Simulation summary

Calculations on the band of the N-C stretch of CH2 bonded to C and N (mixed with the rock of CH3 bonded to C; C-C stretch of CH3 bonded to C; the lower in wavenumber of 2 such; one mode per cell) at the reacting site before the step (O)2Hf(NEtMe)2* + H2O → (O)2Hf(NEtMe)(OH)* + HNEtMe (earlier: Hf(NEtMe)4 binds at O-H and loses NEtMe as HNEtMe, then the grafted group loses NEtMe as HNEtMe to another O-H) on a-SiO2 (4.1 OH/nm²) (in-plane cell area of 1.5 nm²) with rev-vdW-DF2 (remark: not checked against measurements; one small patch, and a learned potential made the glass) yield an infrared band strength per cell for out-of-plane polarisation of 22 km/mol.